Within r2SCAN meta-GGA, NaFeSiBO6 (space group P21) (remark: the magnetic order is undecided) is found to have a magnetic moment of 0.40 μ_B/atom.